{"formula": "wurtzite AlP(10-10) slab", "sg": "P63mc, #186", "case": "13.4 Å thick", "xc": "r2SCAN+rVV10", "electron affinity [eV]": 3.86}
{"formula": "HfZrS2Se2", "sg": "Cm, #8", "case": "free-standing 2D crystal, 2-layer stack", "xc": "HSE06@PBE", "remark": "doubtful", "electron affinity [eV]": 4.82}
{"formula": "WMoS3Se", "sg": "Cm, #8", "case": "free-standing 2D crystal, 1L nanosheet", "xc": "PBE+D3(BJ)", "remark": "doubtful", "electron affinity [eV]": 4.08}
{"formula": "ordered GaTe0.5Se0.5", "sg": "R3m, #160", "case": "free-standing 2D crystal, 2-layer stack", "xc": "HSE06@PBE", "remark": "doubtful", "electron affinity [eV]": 4.28}
{"formula": "alpha-SnO", "sg": "P4/nmm, #129", "case": "free-standing 2D crystal, 1L nanosheet", "xc": "r2SCAN+D3(BJ)", "electron affinity [eV]": 2.32, "lab value": "SnO (P4/nmm): electron affinity 3.8 eV (printed film about 4 nm thick, UPS)"}
{"formula": "PdPtSe2S2", "case": "free-standing 2D crystal", "xc": "DFT-PBE", "electron affinity [eV]": 4.02}
{"formula": "RbLaF4(11-20) slab", "sg": "R-3m, #166", "case": "8.3 Å thick", "xc": "PBEsol+D3(BJ)", "electron affinity [eV]": 0.65}
{"formula": "CdMnCl4", "sg": "C2/m, #12", "case": "free-standing 2D crystal, 1L nanosheet", "xc": "DFT (LDA)", "electron affinity [eV]": 4.85}
{"formula": "Al4As3Sb", "sg": "Cm", "case": "(010) surface, 10.3 Å film", "xc": "DFT-PBEsol", "electron affinity [eV]": 4.61}
{"formula": "MgNiO2(11-20) slab", "sg": "R-3m, #166", "case": "4.5 Å thick", "xc": "DFT-PBE", "electron affinity [eV]": 3.82}
{"formula": "rocksalt PbTe(001) slab", "case": "9.6 Å thick", "xc": "HSE06@PBE", "electron affinity [eV]": 3.53, "lab value": "PbTe (cubic, Fm-3m): electron affinity 4.6 eV (298 K)"}
{"formula": "In2Se5", "case": "free-standing 2D crystal", "xc": "AM05", "electron affinity [eV]": 4.09}
{"formula": "Sr2MgWO6(100) slab", "sg": "I4/m, #87", "case": "8.3 Å thick", "xc": "DFT-r2SCAN", "electron affinity [eV]": 3.41}
{"formula": "rhombohedral LaAlO3", "sg": "R-3c", "case": "(11-20) surface, 5.4 Å film", "xc": "DFT-r2SCAN", "electron affinity [eV]": 1.77}
{"formula": "BiSbSe2Te", "case": "free-standing 2D crystal", "xc": "HSE03", "electron affinity [eV]": 4.63}
{"formula": "InOCl", "sg": "Pmmn, #59", "case": "free-standing 2D crystal, 1L nanosheet", "xc": "PBE+D3(BJ)", "electron affinity [eV]": 4.99}
{"formula": "GaAlNAs", "sg": "R3m", "case": "(11-20) surface, 7.1 Å film", "xc": "PW91", "electron affinity [eV]": 4.12}
{"formula": "Janus SnSSe", "case": "free-standing 2D crystal, 3-layer stack", "xc": "PBE+D3(BJ)", "remark": "doubtful", "electron affinity [eV]": 5.72}
{"formula": "BiAlO3(001) slab", "sg": "C2/m, #12", "case": "13.5 Å thick", "xc": "HSE06@PBE", "electron affinity [eV]": 3.35}
{"formula": "Bi2Te3", "case": "free-standing 2D crystal", "xc": "WC", "electron affinity [eV]": 4.55}
{"formula": "WMoTe4", "sg": "Pmma", "case": "sheet, 3 layers", "xc": "DFT-PBEsol", "electron affinity [eV]": 3.91}
{"formula": "ordered Mg0.5Cd0.5S(11-20) slab", "sg": "P3m1, #156", "case": "4.1 Å thick", "xc": "DFT-PBE", "electron affinity [eV]": 3.55}
{"formula": "CaHfO2F2(11-20) slab", "sg": "R3m, #160", "case": "7.3 Å thick", "xc": "HSE06@PBE", "electron affinity [eV]": 1.01}
{"formula": "GaAl2P2As", "sg": "Imm2", "case": "(100) surface, 11.7 Å film", "xc": "DFT-PBEsol", "electron affinity [eV]": 4.42}
{"formula": "corundum-type In2O3", "sg": "R-3c", "case": "(0001) surface, 4.9 Å film", "xc": "DFT-r2SCAN", "electron affinity [eV]": 4.05, "lab value": "In2O3 (Ia-3): electron affinity 4.5 eV"}
{"formula": "chalcopyrite AgGaS2(110) slab", "sg": "I-42d, #122", "case": "8.2 Å thick", "xc": "DFT (LDA)", "electron affinity [eV]": 4.74}
{"formula": "LiH(110) slab", "sg": "Fm-3m, #225", "case": "18.3 Å thick", "xc": "DFT-PBEsol", "electron affinity [eV]": 1.54}
{"formula": "LiSi2N3", "case": "thin film exposing the (110) face, ~9 Å thick, indexed on the ordered crystal's axes, outermost Li replaced by Cu", "xc": "WC", "electron affinity [eV]": 2.76}
{"formula": "beta-Si3N4(0001) slab", "case": "4.3 Å thick", "xc": "DFT (LDA)", "electron affinity [eV]": 4.76, "lab value": "Si3N4 (amorphous): electron affinity 2.1 eV"}
{"formula": "HfTiAs2Br2", "sg": "Pm, #6", "case": "free-standing 2D crystal, 2-layer stack", "xc": "PBE+D3(BJ)", "remark": "doubtful", "electron affinity [eV]": 3.79}
{"formula": "1T-HfS2", "sg": "P-3m1, #164", "case": "free-standing 2D crystal, 1L nanosheet", "xc": "DFT-r2SCAN", "electron affinity [eV]": 5.11}
{"formula": "In2AlN3(100) slab", "sg": "Cmc21, #36", "case": "15.3 Å thick", "xc": "DFT (LDA)", "electron affinity [eV]": 4.74}